We ran r2SCAN meta-GGA on a (111) film of Ti6Al2C (about 14 Å thick (on the ordered crystal's own axes)) (remark: doubtful) and found that its work function is 4.17 eV.